First-principles data

| crystal | symmetry | theory | result |
|---|---|---|---|
| ordered Rb0.8K0.2F | #87 | r²SCAN | self-trapped hole level depth 4.32 eV; self-trapping energy EST of a hole 1.22 eV |
| (012)-oriented lead(II) iodide surface | #59 | rev-vdW-DF2 | E_surf 0.2 J m-2 |